{"compound": "Fe4Ir5Zn", "space_group": "P4/mmm, no. 123", "method": "r²SCAN", "largest spin moment within a sphere [μB]": 3.38}